{"compound": "PtNi3Cu2Al4 intermetallic", "space_group": "P3m1, no. 156", "system": "-0.5% (10-10) biaxial strain", "method": "SCAN", "N(E) within ~0.2 eV of E_F [states/eV per atom]": 0.494}
{"compound": "vanadium nitride VN", "space_group": "P6_3/mmc, no. 194", "system": "in the MoN lattice", "method": "DFT-r2SCAN", "N(E) within ~0.2 eV of E_F [states/eV per atom]": 0.446, "Fermi velocity averaged over the Fermi surface [10⁵ m/s]": 2.692}
{"compound": "Cu2Mg2CO", "space_group": "R3m", "method": "DFT-PBEsol", "N(E) within ~0.2 eV of E_F [states/eV per atom]": 0.213}
{"compound": "ZrReS2Se2", "space_group": "P-6m2, no. 187", "method": "DFT (LDA)", "N(E) within ~0.2 eV of E_F [states/eV per atom]": 0.508}
{"compound": "TmMg intermetallic", "space_group": "Pm-3m, no. 221", "method": "PBE+D3+U", "remark": "doubtful: the average over energy may be far from the value at the Fermi level itself, and can even change the other way", "N(E) within ~0.2 eV of E_F [states/eV per atom]": 4.061, "Fermi velocity averaged over the Fermi surface [10⁵ m/s]": 0.944, "DOS spin polarization near E_F [%]": -78.63}
{"compound": "fcc Ag", "system": "at 4 GPa", "method": "TPSS", "N(E) within ~0.2 eV of E_F [states/eV per atom]": 0.259, "Fermi velocity averaged over the Fermi surface [10⁵ m/s]": 14.34}
{"compound": "lead tin telluride PbSnTe3", "space_group": "R3m, no. 160", "method": "rev-vdW-DF2", "N(E) within ~0.2 eV of E_F [states/eV per atom]": 0.541}
{"compound": "CaPt5 intermetallic", "space_group": "P6/mmm, no. 191", "method": "PW91", "N(E) within ~0.2 eV of E_F [states/eV per atom]": 0.577}
{"compound": "lanthanum aluminum gallium sulfide La2AlGaS6", "space_group": "P4/mmm, no. 123", "method": "AM05", "remark": "doubtful", "N(E) within ~0.2 eV of E_F [states/eV per atom]": 0.157}
{"compound": "WMoN2Br2", "space_group": "P-6m2, no. 187", "method": "LAK", "N(E) within ~0.2 eV of E_F [states/eV per atom]": 0.774}
{"compound": "iron copper boride FeCuB8", "space_group": "C2/m, no. 12", "method": "revPBE", "N(E) within ~0.2 eV of E_F [states/eV per atom]": 0.209}
{"compound": "TiPdPt2Si3Ge", "space_group": "Pm, no. 6", "system": "ε_[001] = -0.75%, uniaxial", "method": "DFT-PBEsol", "N(E) within ~0.2 eV of E_F [states/eV per atom]": 0.521, "strain-induced change in total energy [meV per atom]": 0.381, "applied uniaxial stress (σ > 0 for tension) [GPa]": -0.999}
{"compound": "BiVTe4", "space_group": "P2/m", "method": "DFT-PBEsol", "N(E) within ~0.2 eV of E_F [states/eV per atom]": 0.590, "DOS spin polarization near E_F [%]": 36.40, "maximum spin magnetic moment on a single atom [μB]": 1.087}
{"compound": "Zr2CN", "space_group": "R-3m, no. 166", "system": "in the Ti2CN lattice", "method": "DFT-r2SCAN", "N(E) within ~0.2 eV of E_F [states/eV per atom]": 0.198, "Fermi velocity averaged over the Fermi surface [10⁵ m/s]": 9.780}
{"compound": "hcp Zn", "space_group": "P63/mmc", "method": "r2SCAN+SOC", "remark": "doubtful", "N(E) within ~0.2 eV of E_F [states/eV per atom]": 0.172}
{"compound": "molybdenum phosphide MoP", "space_group": "P-6m2, no. 187", "system": "ε_[0001] = +0.8%, uniaxial", "method": "optB88-vdW", "N(E) within ~0.2 eV of E_F [states/eV per atom]": 0.407, "Fermi velocity averaged over the Fermi surface [10⁵ m/s]": 5.979, "strain-induced change in total energy [meV per atom]": 1.159, "applied uniaxial stress (σ > 0 for tension) [GPa]": 3.070}
{"compound": "AuInSTe", "space_group": "R3m, no. 160", "method": "PBE+D3(BJ)", "N(E) within ~0.2 eV of E_F [states/eV per atom]": 0.075}
{"compound": "WMoO4", "space_group": "Cmmm", "method": "DFT-PBE", "N(E) within ~0.2 eV of E_F [states/eV per atom]": 0.315}
{"compound": "Sr2FeTaO6", "space_group": "P4/mmm", "system": "+1.5% uniaxial strain along [100]", "method": "DFT-r2SCAN", "N(E) within ~0.2 eV of E_F [states/eV per atom]": 0.137, "DOS spin polarization near E_F [%]": -65.57, "maximum spin magnetic moment on a single atom [μB]": 4.003, "strain-induced change in total energy [meV per atom]": 2.537, "applied uniaxial stress (σ > 0 for tension) [GPa]": 4.397}
{"compound": "TiTaRu2 intermetallic", "space_group": "P4/mmm, no. 123", "system": "-0.5% (001) biaxial strain", "method": "DFT-PBE", "remark": "doubtful: the average over energy may be far from the value at the Fermi level itself, and can even change the other way", "N(E) within ~0.2 eV of E_F [states/eV per atom]": 0.787}
{"compound": "Ni3Au3Sn2 intermetallic", "space_group": "R-3m, no. 166", "system": "+2% (10-10) biaxial strain", "method": "DFT-r2SCAN", "N(E) within ~0.2 eV of E_F [states/eV per atom]": 0.434, "strain-induced change in total energy [meV per atom]": 2.203, "mean biaxial stress (tension positive) [GPa]": 1.500}
{"compound": "potassium gadolinium iridium sulfide KGdIr2S6", "space_group": "P4/mmm, no. 123", "method": "PBEsol+U", "N(E) within ~0.2 eV of E_F [states/eV per atom]": 0.879, "DOS spin polarization near E_F [%]": -2.02}
{"compound": "AgSn3 intermetallic", "space_group": "Pm-3m, no. 221", "method": "r2SCAN+D3(BJ)", "remark": "doubtful: the k-mesh, or the interpolation on it, may be too coarse", "N(E) within ~0.2 eV of E_F [states/eV per atom]": 0.359, "Fermi velocity averaged over the Fermi surface [10⁵ m/s]": 8.643}
{"compound": "Ag2CdSn", "space_group": "P3m1", "method": "DFT-PBEsol", "N(E) within ~0.2 eV of E_F [states/eV per atom]": 0.352, "Fermi velocity averaged over the Fermi surface [10⁵ m/s]": 8.851}
{"compound": "zinc antimonide Zn2Sb", "space_group": "P4/nmm, no. 129", "method": "DFT-PBEsol", "N(E) within ~0.2 eV of E_F [states/eV per atom]": 0.358}
{"compound": "cobalt zinc carbide Co3ZnC", "space_group": "Pm-3m, no. 221", "method": "LAK", "N(E) within ~0.2 eV of E_F [states/eV per atom]": 0.465, "DOS spin polarization near E_F [%]": -53.06, "maximum spin magnetic moment on a single atom [μB]": 1.679}
{"compound": "Pd2Ni2GeSi3", "space_group": "Pm, no. 6", "method": "r2SCAN+rVV10", "N(E) within ~0.2 eV of E_F [states/eV per atom]": 0.321}
{"compound": "Cu2Cr2PAs", "space_group": "P4mm, no. 99", "system": "[110]–[001] shear strain: +3.6%", "method": "DFT-PBEsol", "N(E) within ~0.2 eV of E_F [states/eV per atom]": 0.488, "DOS spin polarization near E_F [%]": -0.87, "maximum spin magnetic moment on a single atom [μB]": 2.352, "strain-induced change in total energy [meV per atom]": 2.725, "σ_shear [GPa]": 1.870}
{"compound": "PtGa2 intermetallic", "space_group": "Fm-3m, no. 225", "system": "in the PtSn2 lattice", "method": "DFT-PBEsol", "N(E) within ~0.2 eV of E_F [states/eV per atom]": 0.450, "Fermi velocity averaged over the Fermi surface [10⁵ m/s]": 8.041, "Voigt–Reuss–Hill shear modulus [GPa]": 16.05, "polycrystalline Young's modulus (Hill) [GPa]": 37.27, "elastic stiffness constant C11 [GPa]": 42.57, "elastic stiffness constant C12 [GPa]": 6.19}
{"compound": "HfZr2CN2", "space_group": "I4mm, no. 107", "system": "+0.8% (001) biaxial strain", "method": "DFT-PBE", "N(E) within ~0.2 eV of E_F [states/eV per atom]": 0.272, "strain-induced change in total energy [meV per atom]": 2.748, "mean biaxial stress (tension positive) [GPa]": 4.412}
{"compound": "Ti2HfCN2", "space_group": "Immm, no. 71", "method": "DFT-PBEsol", "N(E) within ~0.2 eV of E_F [states/eV per atom]": 0.326}
{"compound": "TaMoSeTe3", "system": "sheet", "method": "MS2", "N(E) within ~0.2 eV of E_F [states/eV per atom]": 0.696}